We ran r²SCAN+rVV10 on polar orthorhombic (Pca21) Hf0.5Zr0.5O2 with Sr on 6.25% of the cation sites and compensating vacancies on 3.12% of the O sites (stress-free, one quasi-random Hf15Zr15Sr2O62 cell, lowest unconstrained path found for polarization reversal in 32 formula units) and found that its volume per cation site (at the transition state) is 33.65 Å³ and its theoretical band gap (at the transition state) is 4.26 eV.

We ran r²SCAN+rVV10 on tetragonal (P42/nmc) ZrO2 (clamped to the polar phase's (101) plane at +1% biaxial strain, in its own lowest orientation) and found that its volume per cation site is 33.89 Å³ and its mean in-plane stress (positive if tensile) is 2.3 GPa.

When In-doped wurtzite GaN with In on 8.33% of cation sites (stress-free, one quasi-random Ga44In4N48 cell, lowest unconstrained path found for polarization reversal in 48 formula units) is calculated with r²SCAN+rVV10, the volume per cation site (at the transition state) is 23.80 Å³, the c/a ratio (at the transition state) is 1.642 and the theoretical band gap (at the transition state) is 1.93 eV.

When Hf0.5Zr0.5O2 (polar orthorhombic, No. 29) doped with In and Ta on 3.12% and 3.12% of the cation sites respectively (stress-free, one quasi-random Hf15Zr15InTaO64 cell, lowest unconstrained path found for polarization reversal in 32 formula units) is calculated with r²SCAN+rVV10, the volume per cation site (at the transition state) is 33.50 Å³ and the theoretical band gap (at the transition state) is 4.42 eV.

When Si-substituted Pca2₁ ZrO2, 6.25% of cation sites ((111) film at -2% biaxial strain, one quasi-random Zr30Si2O64 cell, uniform polarization reversal with oxygen crossing the cation planes, through Pbcm) is calculated with r²SCAN+rVV10 (remark: the polar phase is strongly distorted), the volume per cation site (at the transition state) is 32.69 Å³ and the theoretical band gap (at the transition state) is 4.31 eV.

We ran r²SCAN+rVV10 on Ce-substituted Pca2₁ HfO2, 6.25% of cation sites ((111) film at -3% biaxial strain, one quasi-random Hf30Ce2O64 cell, uniform polarization reversal through the tetragonal structure) and found that its volume per cation site (at the transition state) is 33.35 Å³ and its theoretical band gap (at the transition state) is 2.63 eV.

We ran r²SCAN+rVV10 on the polar Pca2₁ phase of HfO2 with 6.25 cat.% Co and compensating vacancies on 3.12% of O sites (stress-free, one quasi-random Hf30Co2O62 cell, uniform polarization reversal with oxygen crossing the cation planes, through Pbcm) and found that its volume per cation site (at the transition state) is 32.49 Å³ and its theoretical band gap (at the transition state) is 1.96 eV.

When tetragonal (P42/nmc) ZrO2 with Y on 6.25% of the cation sites, Ge on 3.12% of the cation sites and compensating vacancies on 1.56% of the O sites (stress-free, one quasi-random Zr29Y2GeO63 cell) is calculated with r²SCAN+rVV10, the volume per cation site is 33.61 Å³.

When tetragonal (P42/nmc) HfO2 with Al on 12.5% of the cation sites and compensating vacancies on 3.12% of the O sites, with the dopants clustered on neighbouring sites (stress-free, Hf28Al4O62 cell) is calculated with r²SCAN+rVV10 (remark: the tetragonal cell is distorted, and is tetragonal only on average), the volume per cation site is 32.78 Å³.

When the polar Pca2₁ phase of ZrO2 with 6.25 cat.% Gd and compensating vacancies on 1.56% of O sites ((111) film at +1% biaxial strain, one quasi-random Zr30Gd2O63 cell, uniform polarization reversal through the tetragonal structure) is calculated with r²SCAN+rVV10 (remark: the tetragonal structure is distorted; 4f levels left out), the volume per cation site (at the transition state) is 34.67 Å³ and the theoretical band gap (at the transition state) is 4.18 eV.

When the polar Pca2₁ phase of Hf0.5Zr0.5O2 with 6.25 cat.% Ga and compensating vacancies on 1.56% of O sites ((001) film at -2% biaxial strain, one quasi-random Hf15Zr15Ga2O63 cell, uniform polarization reversal with oxygen crossing the cation planes, through Pbcm) is calculated with r²SCAN+rVV10, the volume per cation site (at the transition state) is 32.14 Å³ and the theoretical band gap (at the transition state) is 3.78 eV.

We ran r²SCAN+rVV10 on the wurtzite polymorph of Ga0.75Sc0.25N with 2.08 vacancies per 100 cation sites charge-balanced by 2.08 vacancies per 100 N sites (stress-free, one quasi-random Ga35Sc12N47 cell) and found that its volume per cation site is 24.13 Å³, its c/a ratio is 1.592 and its mean internal parameter u is 0.3895.

We ran r²SCAN+rVV10 on rs-GaN with 4.17 cation% Sb (stress-free, one quasi-random Ga46Sb2N48 cell) (remark: an electronic state is unsure) and found that its volume per cation site is 19.20 Å³.

We ran r²SCAN+rVV10 on zinc blende AlN with Zn on 12.5% of the cation sites and Zr on 12.5% of the cation sites (stress-free, one quasi-random Al36Zn6Zr6N48 cell) and found that its volume per cation site is 22.30 Å³.

When wurtzite GaN with Mg on 8.33% of the cation sites and Sn on 8.33% of the cation sites (stress-free, one quasi-random Ga40Mg4Sn4N48 cell) is calculated with r²SCAN+rVV10, the volume per cation site is 23.42 Å³, the c/a ratio is 1.622 and the mean internal parameter u is 0.3782.

We ran r²SCAN+rVV10 on Sc-doped wurtzite AlN with Sc on 50% of cation sites ((0001) film at 0% biaxial strain, one quasi-random Al24Sc24N48 cell, lowest unconstrained path found for polarization reversal in 48 formula units) and found that its volume per cation site (at the transition state) is 23.51 Å³, its c/a ratio (at the transition state) is 1.400 and its theoretical band gap (at the transition state) is 2.06 eV.

We ran r²SCAN+rVV10 on layered hexagonal (held flat) ZnO with Mg on 16.7% of the cation sites (clamped to the wurtzite phase's (0001) plane at -2% biaxial strain, one quasi-random Zn40Mg8O48 cell) and found that its volume per cation site is 22.26 Å³, its c/a ratio is 1.618 and its mean in-plane stress (positive if tensile) is -22.0 GPa.

We ran r²SCAN+rVV10 on wurtzite AlN with Zn on 16.7% of the cation sites and Hf on 16.7% of the cation sites ((0001) film at -2% biaxial strain, one quasi-random Al32Zn8Hf8N48 cell) and found that its volume per cation site is 22.09 Å³, its c/a ratio is 1.633, its mean internal parameter u is 0.3787 and its mean in-plane stress (positive if tensile) is -7.5 GPa.

We ran r²SCAN+rVV10 on germanium-doped ZrO2, antipolar orthorhombic phase (Pbca), dopant concentration 18.8% of cation sites (stress-free, one quasi-random Zr26Ge6O64 cell) and found that its volume per cation site is 32.92 Å³.

When La-doped wurtzite Al0.75Sc0.25N with La on 16.7% of cation sites ((0001) film at +1% biaxial strain, one quasi-random Al28Sc12La8N48 cell, lowest unconstrained path found for polarization reversal in 48 formula units) is calculated with r²SCAN+rVV10, the volume per cation site (at the transition state) is 26.17 Å³, the c/a ratio (at the transition state) is 1.541 and the theoretical band gap (at the transition state) is 2.42 eV.

We ran r²SCAN+rVV10 on the polar Pca2₁ phase of Hf0.5Zr0.5O2 with 6.25 cat.% Be and compensating vacancies on 3.12% of O sites (stress-free, one quasi-random Hf15Zr15Be2O62 cell, lowest unconstrained path found for polarization reversal in 32 formula units) (remark: the saddle is unconfirmed) and found that its volume per cation site (at the transition state) is 33.31 Å³ and its theoretical band gap (at the transition state) is 3.90 eV.

When polar orthorhombic (Pca21) ZrO2 with La on 12.5% of the cation sites, Ge on 6.25% of the cation sites and compensating vacancies on 3.12% of the O sites (stress-free, one quasi-random Zr26La4Ge2O62 cell) is calculated with r²SCAN+rVV10 (remark: the polar phase is strongly distorted; a more distorted form of the stress-free polar phase is lower), the volume per cation site is 35.31 Å³ and the mean polar displacement of the anions from their fluorite sites is 0.204 Å.

When layered hexagonal phase of Al0.67Sc0.33N with an yttrium cation fraction of 4.17%, constrained to stay flat (stress-free, one quasi-random Al30Sc16Y2N48 cell) is calculated with r²SCAN+rVV10, the volume per cation site is 22.41 Å³ and the c/a ratio is 1.255.

When wurtzite Al0.83Sc0.17N with Y on 12.5% of the cation sites (stress-free, one quasi-random Al34Sc8Y6N48 cell) is calculated with r²SCAN+rVV10, the volume per cation site is 23.49 Å³, the c/a ratio is 1.539 and the mean internal parameter u is 0.3936.